compound  space group  system  theory  result
TaMo intermetallic  I4/mmm, No. 139  (110) slab, 14.4 Å thick  r2SCAN  work function 4.02 eV
kesterite-type copper zinc tin sulfide  -  neutral Cu vacancy defect (Vac_{Cu}) (site 2 of 2), 32-atom cell, μi = μi(pure element)  PBEsol  formation energy E_f 0.85 eV